Simulation summary

copper telluride CuTe, two-dimensional structure
functional: r2SCAN
workfunction: 4.7 eV

Fe2AsCl, two-dimensional structure, uniaxial ε = +1.6% along the shortest lattice translation
functional: PBE
remark: doubtful
workfunction: 5.2 eV

vanadium selenide VSe2, two-dimensional structure
functional: PBEsol
workfunction: 5.5 eV

TiSn2S3Se3, sheet, +1% uniaxial strain along a shortest lattice vector, other dimensions held
functional: PBEsol
remark: doubtful
workfunction: 6.0 eV

niobium molybdenum sulfide NbMoS4, two-dimensional structure, uniaxial strain of +1% in the sheet plane, transverse to the shortest primitive vector
functional: PW91
workfunction: 6.1 eV

hafnium zirconium tantalum sulfide HfZrTaS6, two-dimensional structure, biaxial strain ε∥ = +3%
functional: r2SCAN
workfunction: 5.2 eV

VHfS2Se2, two-dimensional structure
functional: PBEsol
remark: doubtful
workfunction: 5.4 eV

MoReS2Se2, two-dimensional structure, uniaxial strain of +3% in the sheet plane, transverse to the shortest primitive vector
functional: PBEsol
remark: doubtful
workfunction: 4.8 eV

Sn2Pt2S4Te3Se, two-dimensional structure
functional: HSE03
remark: doubtful: the step to a band edge, which was taken from another method's bands, may not hold here
workfunction: 4.9 eV

TiGeS2Se2, sheet
functional: MS2
workfunction: 6.1 eV

tantalum molybdenum sulfide TaMoS4, two-dimensional structure, in the TaMoSe4 lattice
functional: PBE
workfunction: 6.0 eV

titanium vanadium oxide TiVO4, two-dimensional structure, uniaxial strain of -1.5% in the sheet plane, transverse to the shortest primitive vector
functional: PBE
workfunction: 6.3 eV

Pt2STe, two-dimensional structure
functional: LDA
remark: doubtful
workfunction: 4.8 eV

zirconium tin selenide ZrSnSe4, two-dimensional structure
functional: revPBE
workfunction: 5.8 eV

niobium sulfide NbS2, two-dimensional structure
functional: r2SCAN
workfunction: 6.2 eV

tin molybdenum selenide SnMoSe4, two-dimensional structure, in the SnMoS4 lattice
functional: r2SCAN
workfunction: 5.3 eV

WReS3Se, two-dimensional structure
functional: rVV10
remark: doubtful
workfunction: 4.2 eV

ZnFePBr, sheet
functional: PBEsol
remark: not the ground state; doubtful
workfunction: 5.4 eV

hafnium tantalum selenide HfTaSe4, two-dimensional structure, biaxial strain ε∥ = -2%
functional: LDA
workfunction: 5.1 eV

iron chloride FeCl2, two-dimensional structure
functional: LDA
workfunction: 5.7 eV

tantalum selenide TaSe2, two-dimensional structure, uniaxial strain of -2% in the sheet plane, transverse to the shortest primitive vector
functional: WC
workfunction: 5.4 eV

tungsten sulfide WS2, two-dimensional structure, biaxial strain ε∥ = +1%
functional: PBE
workfunction: 5.7 eV

molybdenum rhenium selenide MoReSe4, two-dimensional structure
functional: r2SCAN
workfunction: 4.5 eV

hafnium zirconium bismuth bromide HfZrBi2Br2, two-dimensional structure, biaxial strain ε∥ = +0.5%
functional: PBE
workfunction: 4.2 eV

hafnium telluride HfTe3, two-dimensional structure
functional: HSE06
remark: doubtful: the k-mesh, or the interpolation on it, may be too coarse
workfunction: 5.3 eV

scandium vanadium telluride ScVTe10, two-dimensional structure
functional: PBEsol
remark: doubtful
workfunction: 4.8 eV

molybdenum rhenium sulfide MoReS4, two-dimensional structure, biaxial strain ε∥ = -0.8%
functional: LDA+SOC
workfunction: 4.8 eV

W2NbS5Se, two-dimensional structure
functional: PBEsol
remark: doubtful
workfunction: 5.6 eV

TiZrSe2Te2, two-dimensional structure
functional: r2SCAN
workfunction: 5.1 eV

Hf3TaSe8, sheet
functional: PBE
workfunction: 5.1 eV

Sn2Cd2S3Te, two-dimensional structure
functional: rev-vdW-DF2
remark: doubtful
workfunction: 4.4 eV

lanthanum iodide LaI2, two-dimensional structure
functional: PBE+D3
workfunction: 3.8 eV